1. substitutional Ta on the Ni site of the Σ9(221)[1-10] symmetric tilt grain boundary in CsCl-type NiAl, 1.35 at/nm² of solute: DFT-r2SCAN (remark: a lower structure may exist) nearest-neighbor Ta-Ni distance (shortest) 2.51 Å, nearest-neighbor Ta-Al distance (shortest) 2.62 Å, net Bader charge of the Ta solute atom -0.59 e, segregation-induced normal expansion of the grain boundary, relative to the undecorated boundary 0.12 Å